DFT results

rev-vdW-DF2 with HSE06 band edges gives an Ar interstitial defect in cubic La₂O₃ (each chemical potential set to the energy per atom of the pure element) (remark: a lower state may be missing; not checked against measurements) a formation energy with Fermi level in mid gap of 2.60 eV and a most stable charge with Fermi level in mid gap of 0.00 e. r²SCAN predicts that Ru diffusion along the Σ9 (221)[1-10] symmetric tilt grain boundary in fcc Ir (remark: this method missed its lab check) has an activation energy including any defect formation (along [1-10]) of 2.99 eV and an activation energy including any defect formation (along [11-4]) of 3.14 eV.